Simulation summary

With ωB97M-V with measured sublimation enthalpies, we obtain for the reaction Ru(CH3)Cp(CO)2(g) + 14 O3(g) → Ru(s) + 8 CO2(g) + 4 H2(g) + 14 O2(g) (remark: this method missed its lab check) a reaction enthalpy at 298 K of -56.74 eV.
With ωB97X-D3(BJ), we obtain for the gas-phase ligand exchange MoOCl3 + SiH2I2 → MoOCl2I + SiH2ClI an activation entropy at 298 K and 1 bar (from separated reactants, doublet path) of -200.5 J/(mol K) and a zero-point contribution to the activation enthalpy (from separated reactants, doublet path) of 4.7 kJ/mol.
With r²SCAN-D4/SMD//B3LYP-D4, we obtain for the aqueous-phase hydrolysis of the Si-O linkage by H3O⁺ in the Si(OSiH3)3-OSiH3 cluster representing SiO2 (3 further explicit waters, etchant at 1 mol/L, associative path) (remark: this method missed its lab check; the vibrations don't confirm a saddle; probably too high, as the hydronium must stay beside the bond) a Gibbs energy barrier at 25 °C (largest rise from the reactants or any minimum reached first) of 98.8 kJ/mol and a log10 of the Eyring rate per bond in s⁻¹ (25 °C, 1 mol/L of etchant) of -4.5.
Calculations on the removal of one surface atom as PBr3(g) on clean (110) surface of InP following HBr adsorption to a coverage of 6.1 molecules/nm² (1.47 nm² cell) with RPBE//r²SCAN+rVV10 (remark: not checked against measurements; a rebuilt layer, which a real surface needn't reach; an upper bound) yield a removal energy (at the easiest site found, with any ligands taken from the surface) of 2.21 eV.
With ωB97M-V//r²SCAN+rVV10, we obtain for the reaction O-H* + HfCl4 → O-HfCl3* + HCl (first ligand exchange) on Si(111), with one OH on each top Si atom (1.15 nm² cell) (remark: not checked against measurements) an adsorption energy before reaction (negative if bound) of -1.25 eV, a reaction energy (from the separated reactants to the separated products) of -1.18 eV, a reaction energy (from the separated reactants to the adsorbed products, before desorption) of -1.23 eV and a desorption energy of the gaseous product of 0.05 eV.
Calculations on gaseous ZrCl4(OH2) (name: aquatetrachlorozirconium) with binary-encounter-Bethe (BEB) theory on Hartree-Fock orbitals with an ωB97M-V threshold (remark: not checked against measurements; Hartree-Fock's electronic state may differ from DFT's) yield a total electron-impact ionization cross section at 100 eV of 17.4 Å², a total electron-impact ionization cross section at 200 eV of 13.7 Å², a total electron-impact ionization cross section at 500 eV of 8.01 Å² and a total electron-impact ionization cross section at 1000 eV of 4.85 Å².
Calculations on the CH2NH2 adsorbate on Mo(110) with rev-vdW-DF2 (remark: this method missed its lab check) yield a formation energy (against CH4(g), NH3(g) and H2(g)) of -0.10 eV.
With B2GP-PLYP-D3(BJ)//ωB97X-D3(BJ), we obtain for gaseous Nb(NtBu)H2 (name: (tert-butylimido)dihydridoniobium) (remark: not checked against measurements; a ground state's spin is unsure) an adiabatic ionization energy (the cation is rearranged) of 7.19 eV.